| Formula | Space group | Case | Functional | Remark | Defect formation enthalpy ΔHf [eV] |
|---|---|---|---|---|---|
| HfW2TiO8 | Imm2 | neutral O vacancy (site 1 of 4), 36-atom cell, from the pure elements | TM | doubtful: it includes the strain energy of another functional's geometry | 5.77 |
| SnGe3 | Cmcm, #63 | v(Sn)^×, 32-atom cell, Ge-rich growth conditions | DFT-LDA | doubtful: it includes the strain energy of another functional's geometry | 2.74 |
| Hf2Al2Si2C5 | R3m, #160 | Al(Hf)^× (6-fold site), 44-atom cell, μi = μi(pure element) | OFR2 | doubtful: it includes the strain energy of another functional's geometry | 3.03 |
| ZrCuGaGe | P4/nmm, #129 | Cu(Zr)^×, 32-atom cell, μi = μi(pure element) | MACE-MPA-0 (machine-learned potential) | - | 2.84 |
| YFe4Ni8 | C2/m, #12 | v(Ni)^× (14-fold site), 26-atom cell, μi = μi(pure element) | HSE06 hybrid DFT | doubtful: it includes the strain energy of another functional's geometry | 2.10 |
| Y2PtN2 | I4/mmm, #139 | Pt(Y)^×, 25-atom cell, μi = μi(pure element) | PET-MAD-S 1.6 (machine-learned potential) | - | 6.85 |
| GaAl3As4 | R3m, #160 | v(Al)^× (site 3 of 6), 48-atom cell, μi = μi(pure element) | DFT (PBEsol) | - | 3.94 |
| SnSi3 | P3m1, #156 | v(Si)^× (site 4 of 9), 36-atom cell, Si-rich growth conditions | DFT-LDA | doubtful: it includes the strain energy of another functional's geometry | 3.48 |
| VNi3Se4 | P-43m, #215 | Va(Se)^×, 32-atom cell, μi = μi(pure element) | r2SCAN meta-GGA | - | 3.16 |
| In7AlP7As | Pm, #6 | v(In)^× (site 4 of 7), 32-atom cell, μi = μi(pure element) | DFT (PBEsol) | doubtful | 4.04 |
| TeAs2 | P-3m1 | neutral As vacancy (site 1 of 3), 63-atom cell, Te-rich | rev-vdW-DF2 | doubtful: it includes the strain energy of another functional's geometry | 1.76 |
| Ga3AlP3Sb | Pmm2, #25 | Ga(Sb)^×, 32-atom cell, μi = μi(pure element) | HSE06 hybrid DFT | doubtful: it includes the strain energy of another functional's geometry | 1.15 |
| SrPb3Te4 | Cmmm, #65 | v(Sr)^×, 32-atom cell, μi = μi(pure element) | r²SCAN+rVV10 | doubtful: it includes the strain energy of another functional's geometry | 5.80 |
| KNaS | P4/nmm, #129 | v(K)^×, 24-atom cell, μi = μi(pure element) | AM05 | doubtful: it includes the strain energy of another functional's geometry | 2.94 |
| Sc2ZrPd | P4/mmm, #123 | v(Sc)^×, 32-atom cell, μi = μi(pure element) | DFT (PBEsol) | - | 2.48 |
| SrSc2O4 | Cmcm | neutral O vacancy (next to 4 Sc), 42-atom cell, from the pure elements | DFT (PBEsol) | - | 6.60 |
| Sr2TiPd3As4 | P-4m2 | neutral Pd-on-Ti antisite, 40-atom cell, from the pure elements | r2SCAN meta-GGA | - | 0.64 |
| LaAuSi | P6_3/mmc, #194 | v(Si)^×, 24-atom cell, μi = μi(pure element) | DFT (PBEsol) | - | 2.12 |
| LaCu2Zn10 | P-1, #2 | O(i)^×, 26-atom cell, μi = μi(pure element) | r²SCAN+D3(BJ)-ATM | - | -2.51 |
| Hf3Ta3NbC7 | P1, #1 | Nb(Hf)^× (site 1 of 3), 28-atom cell, μi = μi(pure element) | r2SCAN meta-GGA | - | 1.04 |
| Mn2FeTaO6 | R3, #146 | v(Fe)^×, 40-atom cell, μi = μi(pure element) | DFT (PBEsol) | - | 0.22 |
| portlandite CaH2O2 | - | Ca(i)^×, 45-atom cell, μi = μi(pure element) | optB88-vdW | doubtful: it includes the strain energy of another functional's geometry | 2.08 |
| KSb4F13 | I-4, #82 | v(F)^× (site 4 of 4), 36-atom cell, μi = μi(pure element) | HSE06 hybrid DFT | - | 4.51 |
| V4C3 | Cmmm, #65 | Va(V)^× (5-fold site), 28-atom cell, V-rich growth conditions | PET-OMAD-S (machine-learned potential) | - | 5.05 |
| La2Ru3Ni | R-3m, #166 | Ru(La)^×, 24-atom cell, μi = μi(pure element) | r2SCAN meta-GGA | - | 2.96 |
| InAl4P5 | I-4m2, #119 | v(In)^×, 50-atom cell, μi = μi(pure element) | r2SCAN meta-GGA | - | 4.42 |
| ZnO | Pbca | neutral O vacancy, 32-atom cell, Zn-rich | DFT (PBEsol) | - | 0.89 |
| Sn2Si6C7Ge | Cm, #8 | v(Si)^× (site 3 of 6), 32-atom cell, μi = μi(pure element) | HSE06 hybrid DFT | doubtful: it includes the strain energy of another functional's geometry | 4.72 |
| ScZn3AlO6 | R3m, #160 | v(O)^× (site 2 of 6), 33-atom cell, μi = μi(pure element) | optB88-vdW | doubtful: it includes the strain energy of another functional's geometry | 4.16 |
| α-Y2Si2O7 | P-1, #2 | v(O)^× (site 4 of 14), 44-atom cell, μi = μi(pure element) | DFT (PBEsol) | - | 5.81 |
| UPTe | I4/mmm, #139 | Te(P)^×, 30-atom cell, μi = μi(pure element) | rVV10 | doubtful: it includes the strain energy of another functional's geometry | 0.89 |
| Au4Ag | I4/mmm, #139 | Ag(i)^×, 25-atom cell, Ag-rich growth conditions | DFT (PBEsol) | - | 3.95 |